{"compound": "Pt3Te2Se", "space_group": "R32", "method": "r2SCAN", "calculated bandgap energy [eV]": 0.00}
{"compound": "La3AlO", "space_group": "Pm-3m", "method": "HSE06", "density of electronic states g(E) within roughly 0.4 eV on either side of the Fermi level [states/eV per atom]": 0.494}
{"compound": "trigonal Te(0001) slab", "space_group": "P3₁21", "system": "11.9 Å film", "method": "WC", "remark": "doubtful: it includes the strain energy of another functional's geometry", "E_surf [J m⁻²]": 0.30}
{"compound": "UCuSb2", "space_group": "P4/nmm", "system": "(100) surface, 4.3 Å film", "method": "PBEsol", "mean NN distance [Å]": 2.707, "film thickness t from the outermost nuclear positions [Å]": 3.005, "minimum interatomic distance [Å]": 2.588}
{"compound": "In₇As₅Sb₂", "space_group": "C2/m", "system": "S_Sb center, 1 in 4", "method": "PBEsol", "substitution energy [eV]": -1.36}
{"compound": "Sr₄MgZn₃", "space_group": "I4/mmm", "method": "MS-B86bl", "calculated bandgap energy [eV]": 0.00}
{"compound": "AlB₃P₃As", "space_group": "Pm", "system": "Va_As[0] center, 32-atom cell", "method": "LAK", "net μ_spin per cell [Bohr magnetons]": 0.927, "maximum local spin moment [Bohr magnetons]": 0.290}
{"compound": "ScAgZn₂(110) slab", "space_group": "F4̄3m", "system": "9.0 Å film", "method": "r2SCAN", "E_surf [J m⁻²]": 1.24}
{"compound": "YSi", "space_group": "Cmcm", "method": "HSE06", "ΔH_f [eV/atom]": -0.90}
{"compound": "BiB2O4F", "space_group": "#145", "system": "Zn atom occupying a B lattice site (next to 1 F and 3 O), 1 in every 6 substituted", "method": "r2SCAN", "net μ_spin per cell [Bohr magnetons]": 1, "maximum local spin moment [Bohr magnetons]": 0.422}
{"compound": "Na2UO3", "space_group": "C2/m", "system": "(010) surface, 5.1 Å film", "method": "rVV10+U", "magnetic moment per atom [μB per atom]": 0.33}
{"compound": "B5N4As", "space_group": "I-4m2", "method": "r2SCAN", "mean atomic volume [A^3/atom]": 7.2}
{"compound": "CoNi4Ag3", "space_group": "Cmmm", "method": "PET-OMat-S (machine-learned potential)", "Debye temperature from elastic constants [K]": 324.8}
{"compound": "BaPt₂Zn₂", "space_group": "I4/mmm", "method": "PBEsol", "density of electronic states g(E) within roughly 0.4 eV on either side of the Fermi level [states/eV per atom]": 0.375}
{"compound": "PdNb2TeSe5", "space_group": "Cm", "method": "r2SCAN+rVV10", "volumetric mass density [g/cm^3]": 6.519, "mean NN distance [Å]": 2.548, "unit-cell parameter a [Å]": 12.90, "unit-cell parameter b [Å]": 3.413, "c-axis lattice parameter [Å]": 10.48, "cell angle beta (conventional cell) [degrees]": 115.9}
{"compound": "LiCrSe₂(112̄0) slab", "space_group": "R3̄m", "system": "3.7 Å film", "method": "SevenNet-l3i5 (machine-learned potential)", "E_surf [J m⁻²]": 0.48}
{"compound": "FeZnO3", "space_group": "R-3", "system": "Cu substituting for Zn, 1 in 8", "method": "r2SCAN", "remark": "doubtful: the cells may differ in a second way, such as a distortion that only some of them made, so their differences needn't come from the stated change", "average distance from the impurity site to the 3 nearest atoms [Å]": 2.007}
{"compound": "orthorhombic CaZrO₃", "method": "r2SCAN", "strong-absorption onset (α = 10 μm⁻¹) [eV]": 4.947, "reflectance at 589 nm [%]": 12.78, "n(589 nm)": 2.113, "optical constant k at λ = 589 nm": 0.000, "n(193 nm)": 2.481, "optical constant k at λ = 193 nm": 1.230, "lab value": "refractive index = 2.05 (orthorhombic perovskite, at 589 nm, least principal value)"}
{"compound": "CuBiS₂(010) slab", "space_group": "Fdd2", "system": "9.7 Å film", "method": "HSE06", "mean NN distance [Å]": 2.341, "film thickness t from the outermost nuclear positions [Å]": 8.692, "minimum interatomic distance [Å]": 2.244}
{"compound": "Se", "space_group": "P3₁21", "system": "Be_Se center, 5.56% Be", "method": "rev-vdW-DF2", "c-axis lattice parameter [Å]": 5.032, "average distance from the impurity site to the 2 nearest atoms [Å]": 2.262, "relative variation of the volume per atom [%]": -2.329}
{"compound": "In₂GaAs₃(100) slab", "space_group": "Cmc2₁", "system": "8.2 Å film", "method": "HSE06", "ionization potential (IP) [eV]": 5.46}
{"compound": "Pt3AgGa2", "space_group": "P4/mmm", "method": "r2SCAN", "mean atomic volume [A^3/atom]": 15.2}
{"compound": "Zn₃Ga₂Sn₃N₈", "space_group": "P4̄", "method": "r2SCAN", "unit-cell parameter a [Å]": 4.702, "c-axis lattice parameter [Å]": 9.375}
{"compound": "Y₂Pt₃AuAl₄", "space_group": "P4̄m2", "system": "Pd_Pt center (4-fold site), 1 in 12", "method": "r2SCAN", "density of electronic states g(E) within roughly 0.4 eV on either side of the Fermi level [states/eV per atom]": 0.551}